Simulation summary

compound	system	functional	remark	shortest bond length Al-C [Å]	longest bond length Al-C [Å]	bond length Al-N (to the surface) [Å]	height above the adsorbate-free surface's top heavy atom [Å]
AlN(0001), with NH2 on three in four of the top Al atoms and NH3 on the rest	Al atom (bonded to 3 C, and to N of the surface) of intact adsorbed AlEt3, coverage 1.00 per nm²	r2SCAN+rVV10	the slab has an unscreened polarization field	2.00	2.01	2.11	2.2